Crystal; Space group; Theory; B_0 [GPa]
BaSrY4O8; Pmc21; r²SCAN; 124